Calculated properties

formula, symmetry, system, functional, formation energy [eV]
Mg3Au2In, Pmc21, "neutral Au vacancy (next to 1 In and 8 Mg), 24-atom cell, from the pure elements", GGA-PBEsol, 1.7